## Be2GaN2Cl in P-6m2
GGA-PBE results
remark: without LO-TO splitting
highest Γ-point phonon frequency: 782 cm^-1

## FeCo3Pt2 in P3m1
PET-OMat-S (machine-learned potential) results
C44: 34.18 GPa
Hill-averaged Poisson ratio: 0.352
v_L (polycrystal): 4.605 km/s
transverse sound velocity v_t of the polycrystalline aggregate: 2.199 km/s
θ_D^el: 314.6 K